When Ag (Fm-3m) (in shear on (110) along [001], other stresses relaxed) is calculated with PBEsol (remark: not checked against measurements; in r2SCAN an instability sets in before the peak), the engineering shear strain at the peak stress is 24.5 %.
When the wet-etch step in which HBr in water breaks the Al-Sb bond of the AlSb cluster model AlCl2(H2O)-SbH2 (explicit solvation by 3 extra waters, 1 molar etchant in preassociated form, direct channel, not via an adduct) is calculated with PBE0-D3(BJ)/SMD//B3LYP-D4 (remark: this method missed its lab check; includes the metal's uptake of water; the metal may hold too few waters), the Gibbs energy of the reactant complex relative to the separated reactants (25 °C) is 5.5 kJ/mol, the Gibbs energy of the first transition state relative to the separated reactants (H transfer, 25 °C) is 35.1 kJ/mol, the Gibbs energy of the intermediate relative to the separated reactants (with the bond whole and no new group other than water on the metal, 25 °C) is -43.5 kJ/mol, the Gibbs energy of the second transition state relative to the separated reactants (Al-Br forms and Al-Sb breaks, 25 °C) is 5.2 kJ/mol and the Gibbs energy of the product complex relative to the separated reactants (25 °C) is -58.0 kJ/mol.
We ran r2SCAN+rVV10 with HSE06 band edges on a chromium atom occupying a gallium lattice site in tetragonal GaAlSb2 (P-4m2) (ordered alloy) (remark: a further charge may be stable; this method missed its lab check) and found that its highest stable charge is 0.00 e.
We ran PBEsol ΔSCF on r2SCAN+rVV10 geometries on a surface Hf atom (bonded to 3 O and 3 F, and to Br of the adsorbate; 2.7 Å below the adsorbate-free surface's top heavy atom) beside intact adsorbed HBr on amorphous HfO2 with 6.7 F per nm² (coverage 0.84 per nm²) (remark: its lab check passed, but had no case like this; one small patch, and a learned potential made the glass; the surface is metastable, as it has a lower form; at best metastable, as a reacted form is lower; a bond of the surface opens; less sure for a transition metal in a compound) and found that its core-level Hf 4f7/2 binding-energy shift (relative to the substrate's own line) is 0.64 eV.